compound & case & theory & remark & ¹⁷O NMR quadrupolar coupling parameter C_Q [MHz] & η_Q \\
\hline
amorphous InGaZnO4 cooled from the melt at 270 K/ps & O atom (bonded to 2 In, 1 Ga and 1 Zn; 3.88 Å from the defect) at an O vacancy (charge 0; the missing O was bonded to 1 In, 1 Ga and 2 Zn; nearest metals Zn at 1.8 Å, Ga at 1.9 Å, In at 2.0 Å, Zn at 2.5 Å and Zn at 3.7 Å) & DFT (r2SCAN) & such values missed their lab check; a learned potential made the glass & 2.45 & 0.52 \\